Calculated properties

## Ti2PdZn2 (Cmmm)
r²SCAN results
nearest-neighbour Zn–Zn distance: 2.44 Å
distance between the nearest palladium and zinc atoms: 2.59 Å
nearest-neighbour Ti–Ti distance: 2.70 Å

## monoclinic Li4GdTcO6 (C2)
r²SCAN results
distance between the nearest technetium and oxygen atoms: 1.93 Å
distance between the nearest lithium and oxygen atoms: 1.97 Å
distance between the nearest gadolinium and oxygen atoms: 2.27 Å